Task: estimate the optB88-vdW//r²SCAN+rVV10 result for the reaction MoO2Cl2 → MoOCl2* + O* at a full inhibitor layer of butanethiol (bound by BuSH → C4H9S* + ½ H2; 5.7 per nm²) on Ru(0001) (clean surface) (A = 1.57 nm² per cell) (remark: not checked against measurements; the inhibitors move aside, over an unknown barrier).
Answer: ΔE_rxn (separated reactants → adsorbed products) -0.64 eV